bare (110)-oriented tungsten surface, Ta atom (bonded to 5 Cl, and to 3 W of the surface) of intact adsorbed TaCl5, adsorbate coverage of 0.88 per nm² by r2SCAN+rVV10 (remark: partly dissociated, with a bond stretched by over 18%; at best metastable, as a reacted form is lower) → smallest bonded Ta–Cl distance 2.33 Å, Ta-Cl bond length (max) 2.81 Å, minimum Ta–W bond distance to the substrate 2.58 Å, d_max(Ta–W) to the surface 3.20 Å, height z (z = 0 at the top heavy atom of the adsorbate-free surface) 2.4 Å